DFT (r2SCAN) gives CaPtSn3 in I4mm a bulk modulus of 71 GPa. DFT (r2SCAN) gives Hf8In2C3N3 in P-3m1 an absorption of a small sphere in water (400 to 700 nm) of 17 μm²/μm³ and an absorption of a small sphere in water (700 to 1350 nm) of 5.2 μm²/μm³. DFT (r2SCAN) gives LiLaGeO4 in Pbcn a mean Bader basin volume (Li) of 3.1 Å³, a mean Bader basin volume (La) of 17.9 Å³, a mean Bader basin volume (Ge) of 7.5 Å³ and a mean Bader basin volume (O) of 14.4 Å³. r2SCAN+rVV10 predicts that TlBiHg2Br4 in Cm has an energy above hull of 97 meV/atom, a cohesive energy of 2.11 eV/atom, a density of 7.11 g/cm³ and a formation energy with spin-orbit coupling of -0.492 eV/atom. DFT (r2SCAN) predicts that Ce2OsRhAs2O2 in P-4m2 has a formation energy of -2.0 eV/atom. DFT (r2SCAN) predicts that Tl2BaTa2O7 in I4/mmm has an electron density of states mass of 1.1 m_e, an effective density of conduction states at 300 K of 3.1e+19 per cm³, a distance to the next conduction band of 0.07 eV, a hole mass of 1.3 m_e, a hole density of states mass of 3.3 m_e and an effective density of valence states at 300 K of 1.5e+20 per cm³. DFT (r2SCAN) gives Th8In in I4/mmm a colour CIELAB (L*) of 90, a colour CIELAB (a*) of 0.00, a colour CIELAB (b*) of -1 and a colour CIELAB (C*) of 1. DFT (r2SCAN) predicts that Hf2Co2Ni5 in C2/m has a field gradient Vzz (Hf) of 8.50 ×10²¹ V/m², a field gradient's asymmetry (Hf) of 0.23, a quadrupole coupling size (Hf) of 693 MHz, a highest NQR line (Hf) of 148 MHz, a field gradient Vzz (Co) of -1.77 ×10²¹ V/m² and a field gradient's asymmetry (Co) of 0.85.